crystal, symmetry, system, theory, remark, result
monoclinic Li2UBr6, No. 12, "(110) facet, 11.3 Å thick film", N12, doubtful: it includes the strain energy of another functional's geometry, surface energy -0.07 J/m²
NbMoSn2S8, Pmm2, "neutral Nb-on-Sn antisite (site 2 of 2), 24-atom cell", rev-vdW-DF2, -, density of states within about 0.4 eV of the Fermi level 0.494 states/eV per atom